Crystal	Space group	Case	Theory	Remark	Result
Pt2Ag	P-3m1	(0001) surface, 14.0 Å film	optB88-vdW	-	DOS within ~0.2 eV of EF 0.959 states/eV per atom
Cd₂HgSSe₂(112̄0) surface	P3m1	6.4 Å thick film	r²SCAN	-	IP 5.80 eV
LaCu2InO4	P-3m1	(11-20) surface, 7.2 Å film	HSE06	-	computed min. direct gap 1.961 eV
Ca₂AgN(001) surface	Cmcm	9.8 Å thick film	GGA-PBEsol	-	E_vac − EF 2.83 eV
Ca₂AgIn₅	I4/mmm	V_In (q = 0) (next to 4 Ca and 8 In), vs. pure elements, 32 atoms/cell	PET-OMAD-S (machine-learned potential)	-	defect formation energy 0.89 eV
LaFeSi3	I4mm	(100) surface, 8.3 Å film	r²SCAN	-	average nearest-neighbor distance ⟨dNN⟩ 2.423 Å; extent of the slab's atomic coordinates along the surface normal 6.234 Å; minimum atomic pair distance r_min 2.218 Å
Ba2Au2Sn	Immm	-	SevenNet-l3i5 (machine-learned potential)	-	lowest Γ-point phonon frequency excluding acoustic modes (imaginary reported as negative) 26.10 1/cm
Ca₂Cu₃AlGe₄	P4̄m2	Nᵢ (q = 0), cell size N_atoms = 30	HSEsol	-	DOS within ~0.4 eV of EF 0.217 states/eV per atom
kagome-staircase nickel orthovanadate	-	Mo_V, 1 out of 4	HISS	-	computed energy gap between occupied and unoccupied states 1.996 eV; total spin magnetic moment of the cell 11 μ_B; max. atomic spin moment ms 1.753 μ_B
LaEu₂Al₆Ge₆	P3̄1m	-	GGA-PBEsol	-	ΔHf -0.49 eV atom⁻¹
Sc₂V₂O₇	C2/m	Mn_Sc, 1 out of 6	mBEEF	doubtful: it includes the strain energy of another functional's geometry	ΔE_sub 4.33 eV
NiSn(101̄0) surface	P6/mmm	10.6 Å thick film	HSE06	-	DOS within ~0.2 eV of EF 0.448 states/eV per atom
6R-tantalum diselenide	R3m	As_Se (site 1 of 4), 1 out of 16	SCAN+rVV10	doubtful: the cells may differ in a second way, such as a distortion that only some of them made, so their differences needn't come from the stated change	DOS within ~0.4 eV of EF 0.493 states/eV per atom
RbKScSbTe4	P2/m	-	r²SCAN	-	average electron effective mass 0.24 mₑ
BaPdAgZn	-	thin (112̄0)-oriented layer, approx. thickness 9 Å, Au instead of the outermost Ag	HSE06	-	computed Eg 0.00 eV
CaInF₆	Fm3̄m	-	r²SCAN	-	ΔHf -2.80 eV atom⁻¹
SrCuGaN	P4/nmm	neutral Sr vacancy, 32-atom cell, from the pure elements	HSE06	doubtful: it includes the strain energy of another functional's geometry	defect formation energy 4.01 eV
Ga2Al2AsSb3	Cm	(010) surface, 8.5 Å film	r²SCAN	-	IP 5.03 eV
PtSn4-type IrSn₄(010) surface	-	23.0 Å thick film	GGA-PBEsol	-	surface energy σ 0.70 J/m^2
La₂NiSn₄(110) surface	Amm2	4.8 Å thick film	HSE06	-	computed Eg 0.00 eV
HfTi₂C(100) surface	Cmmm	4.6 Å thick film	LDA	-	computed Eg 0.00 eV
ScRhPtSn	I-4m2	-	r²SCAN	-	cell length a 4.217 Å; c 7.587 Å; density 11.37 g/cm3; average nearest-neighbor distance ⟨dNN⟩ 2.836 Å; minimum atomic pair distance r_min 2.836 Å
MgSnP₂O₈	C2/m	As_P, 1 out of 6	HSE06	-	cell length a 7.993 Å; lattice parameter b 5.298 Å; c 6.631 Å; mean distance between the dopant and its 4 nearest neighbours 1.677 Å; change in average atomic volume 1.405 %
Zr₃VN₄	Pm3̄m	-	r²SCAN	not the ground state	ΔHf -1.80 eV atom⁻¹